r2SCAN meta-GGA run on α-Al2O3 (R-3c, no. 167), carbon–zinc defect pair (C_O–Zn_Al), charge +1, C1 symmetry finished: mean C–O distance (defect C to 2 O neighbours) = 1.560 Å, total magnetic moment (spin contribution) = 0 Bohr magnetons
HSE06 at r2SCAN's lattice run on β-Ga2O3 (C2/m, no. 12), carbon–lithium defect pair (C_O–Li_Ga), charge +2, at a 6-fold site of Ga, 3-fold site of O and a 4-fold site of O, C1 symmetry (remark: the structure may be metastable in r2SCAN) finished: mean C–O distance (defect C to 2 O neighbours) = 1.282 Å, mean Li–O distance (defect Li to 2 O neighbours) = 1.844 Å